DFT results

Formula & System & Theory & Remark & Result \\
\hline
isolated system of one neutral copper atom and one neutral yttrium atom & lowest electronic state found, head-on collision, by centre-of-mass energy & scalar-relativistic PBE0 & not checked against measurements & r$_{min}$ at 1 eV 1.908 angstrom; r$_{min}$ at 3 eV 1.761 angstrom; r$_{min}$ at 10 eV 1.523 angstrom; r$_{min}$ at 30 eV 1.287 angstrom; r$_{min}$ at 100 eV 1.027 angstrom; r$_{min}$ at 300 eV 0.807 angstrom \\
isolated system of one neutral yttrium atom and one neutral thallium atom & lowest electronic state found, head-on collision, by centre-of-mass energy & scalar-relativistic r2SCAN & not checked against measurements & r$_{min}$ at 300 eV 0.982 angstrom; r$_{min}$ at 1000 eV 0.733 angstrom; r$_{min}$ at 3000 eV 0.532 angstrom \\
isolated system of one neutral mercury atom and one neutral lead atom & lowest electronic state found, head-on collision, by centre-of-mass energy & scalar-relativistic MP2 & not checked against measurements & r$_{min}$ at 300 eV 1.075 angstrom \\
isolated system of one neutral oxygen atom and one neutral magnesium atom & lowest electronic state found, head-on collision, by centre-of-mass energy & scalar-relativistic CCSD(T) & not checked against measurements; less sure, as one determinant describes the pair poorly & r$_{min}$ at 1 eV 1.369 angstrom \\
isolated system of one neutral hydrogen atom and one neutral potassium atom & lowest electronic state found, head-on collision, by centre-of-mass energy & scalar-relativistic PBE0 & not checked against measurements & r$_{min}$ at 1000 eV 0.1303 angstrom; r$_{min}$ at 3000 eV 0.0615 angstrom \\
isolated system of one neutral krypton atom and one neutral hafnium atom & lowest electronic state found, head-on collision, by centre-of-mass energy & scalar-relativistic PBE0 & not checked against measurements & r$_{min}$ at 300 eV 0.925 angstrom; r$_{min}$ at 1000 eV 0.680 angstrom; r$_{min}$ at 3000 eV 0.503 angstrom \\
isolated system of one neutral beryllium atom and one neutral sodium atom & lowest electronic state found, head-on collision, by centre-of-mass energy & scalar-relativistic CCSD(T) & not checked against measurements & r$_{min}$ at 1 eV 2.043 angstrom; r$_{min}$ at 3 eV 1.670 angstrom; r$_{min}$ at 10 eV 1.155 angstrom; r$_{min}$ at 30 eV 0.831 angstrom; r$_{min}$ at 100 eV 0.584 angstrom; r$_{min}$ at 300 eV 0.3892 angstrom \\
isolated system of one neutral iron atom and one neutral yttrium atom & lowest electronic state found, head-on collision, by centre-of-mass energy & scalar-relativistic Hartree-Fock & not checked against measurements & r$_{min}$ at 10 eV 1.616 angstrom; r$_{min}$ at 30 eV 1.289 angstrom; r$_{min}$ at 100 eV 1.012 angstrom; r$_{min}$ at 300 eV 0.801 angstrom; r$_{min}$ at 1000 eV 0.587 angstrom; r$_{min}$ at 3000 eV 0.407 angstrom \\
isolated system of one neutral hydrogen atom and one neutral antimony atom & lowest electronic state found, head-on collision, by centre-of-mass energy & scalar-relativistic PBE0 & not checked against measurements & r$_{min}$ at 1000 eV 0.204 angstrom; r$_{min}$ at 3000 eV 0.109 angstrom \\
isolated system of one neutral selenium atom and one neutral iodine atom & lowest electronic state found, head-on collision, by centre-of-mass energy & scalar-relativistic MP2 & not checked against measurements & r$_{min}$ at 1 eV 1.962 angstrom; r$_{min}$ at 3 eV 1.877 angstrom; r$_{min}$ at 10 eV 1.705 angstrom; r$_{min}$ at 30 eV 1.482 angstrom; r$_{min}$ at 100 eV 1.188 angstrom; r$_{min}$ at 300 eV 0.924 angstrom \\
an isolated pair of neutral Cl and Bi atoms & lowest electronic state found, head-on collision, by centre-of-mass energy & scalar-relativistic MP2 & not checked against measurements & r$_{min}$ at 300 eV 0.876 angstrom; r$_{min}$ at 1000 eV 0.629 angstrom; r$_{min}$ at 3000 eV 0.4377 angstrom \\
an isolated pair of neutral Sc and Bi atoms & lowest electronic state found, head-on collision, by centre-of-mass energy & scalar-relativistic PBE0 & not checked against measurements & r$_{min}$ at 300 eV 0.903 angstrom; r$_{min}$ at 1000 eV 0.652 angstrom; r$_{min}$ at 3000 eV 0.461 angstrom \\
isolated system of one neutral cesium atom and one neutral iridium atom & lowest electronic state found, head-on collision, by centre-of-mass energy & scalar-relativistic PBE0 & not checked against measurements & r$_{min}$ at 300 eV 1.024 angstrom; r$_{min}$ at 1000 eV 0.770 angstrom; r$_{min}$ at 3000 eV 0.567 angstrom \\
isolated system of one neutral iron atom and one neutral palladium atom & lowest electronic state found, head-on collision, by centre-of-mass energy & scalar-relativistic PBE0 & not checked against measurements & r$_{min}$ at 1000 eV 0.603 angstrom; r$_{min}$ at 3000 eV 0.4267 angstrom \\
an isolated pair of neutral S and Zn atoms & lowest electronic state found, head-on collision, by centre-of-mass energy & scalar-relativistic Hartree-Fock & not checked against measurements & r$_{min}$ at 1 eV 1.817 angstrom; r$_{min}$ at 3 eV 1.664 angstrom; r$_{min}$ at 10 eV 1.435 angstrom; r$_{min}$ at 30 eV 1.188 angstrom; r$_{min}$ at 100 eV 0.906 angstrom; r$_{min}$ at 300 eV 0.694 angstrom \\
isolated system of one neutral magnesium atom and one neutral chlorine atom & lowest electronic state found, head-on collision, by centre-of-mass energy & scalar-relativistic MP2 & not checked against measurements & r$_{min}$ at 1 eV 1.630 angstrom; r$_{min}$ at 3 eV 1.558 angstrom; r$_{min}$ at 10 eV 1.401 angstrom; r$_{min}$ at 30 eV 1.171 angstrom; r$_{min}$ at 100 eV 0.846 angstrom; r$_{min}$ at 300 eV 0.609 angstrom \\
isolated system of one neutral sulfur atom and one neutral nickel atom & lowest electronic state found, head-on collision, by centre-of-mass energy & scalar-relativistic PBE0 & not checked against measurements & r$_{min}$ at 1 eV 1.503 angstrom; r$_{min}$ at 3 eV 1.442 angstrom; r$_{min}$ at 10 eV 1.305 angstrom; r$_{min}$ at 30 eV 1.115 angstrom; r$_{min}$ at 100 eV 0.877 angstrom; r$_{min}$ at 300 eV 0.684 angstrom \\
isolated system of one neutral calcium atom and one neutral cesium atom & lowest electronic state found, head-on collision, by centre-of-mass energy & scalar-relativistic MP2 & not checked against measurements & r$_{min}$ at 3000 eV 0.4211 angstrom \\
an isolated pair of neutral B and Ca atoms & lowest electronic state found, head-on collision, by centre-of-mass energy & scalar-relativistic CCSD(T) & not checked against measurements & r$_{min}$ at 1000 eV 0.3023 angstrom; r$_{min}$ at 3000 eV 0.1758 angstrom \\
isolated system of one neutral platinum atom and one neutral bismuth atom & lowest electronic state found, head-on collision, by centre-of-mass energy & scalar-relativistic MP2 & not checked against measurements; lacks spin-orbit coupling, which matters here & r$_{min}$ at 1 eV 1.946 angstrom; r$_{min}$ at 3 eV 1.886 angstrom; r$_{min}$ at 10 eV 1.754 angstrom; r$_{min}$ at 30 eV 1.569 angstrom; r$_{min}$ at 100 eV 1.315 angstrom \\
an isolated pair of neutral O and Tl atoms & lowest electronic state found, head-on collision, by centre-of-mass energy & scalar-relativistic MP2 & not checked against measurements & r$_{min}$ at 1000 eV 0.503 angstrom; r$_{min}$ at 3000 eV 0.3384 angstrom \\
an isolated pair of neutral Cl and Ir atoms & lowest electronic state found, head-on collision, by centre-of-mass energy & scalar-relativistic ωB97M-V & not checked against measurements; lacks spin-orbit coupling, which matters here & r$_{min}$ at 1 eV 1.681 angstrom; r$_{min}$ at 3 eV 1.619 angstrom; r$_{min}$ at 10 eV 1.483 angstrom; r$_{min}$ at 30 eV 1.296 angstrom; r$_{min}$ at 100 eV 1.055 angstrom \\
isolated system of one neutral manganese atom and one neutral lanthanum atom & lowest electronic state found, head-on collision, by centre-of-mass energy & scalar-relativistic PBE0 & not checked against measurements & r$_{min}$ at 1 eV 1.814 angstrom; r$_{min}$ at 3 eV 1.691 angstrom; r$_{min}$ at 10 eV 1.507 angstrom; r$_{min}$ at 30 eV 1.303 angstrom; r$_{min}$ at 100 eV 1.063 angstrom; r$_{min}$ at 300 eV 0.849 angstrom \\
isolated system of one neutral fluorine atom and one neutral thallium atom & lowest electronic state found, head-on collision, by centre-of-mass energy & scalar-relativistic CCSD(T) & not checked against measurements & r$_{min}$ at 300 eV 0.740 angstrom; r$_{min}$ at 1000 eV 0.521 angstrom; r$_{min}$ at 3000 eV 0.3528 angstrom \\